Computed values

formula	space group	system	functional	theoretical bandgap [eV]
BiLiH6	R-3, rhombohedral	-	r2SCAN	0.0
NbTaY3La3O14	P1, triclinic	-	HSE06@PBE	5.1
ordered In0.5GaAl0.5O3	R3, rhombohedral	-1.5% biaxial strain in the (0001) plane	HSE06@PBE	4.5
ordered Rb0.5K0.5Au	Fm-3m, cubic	at 2 GPa	PBEsol	0.0